rhombohedral CsK2InCl6 [R3, #146] / HSEsol / calculated largest gap near EF 5.121 eV / calculated occupied-unoccupied gap 5.121 eV
monoclinic ordered Ga1.5Al0.5Se0.5Te2.5 [Cm, #8], sulfur dopant on a selenium site, 1 in every 5 substituted / PBEsol / calculated largest gap near EF 0.442 eV / calculated occupied-unoccupied gap 0.442 eV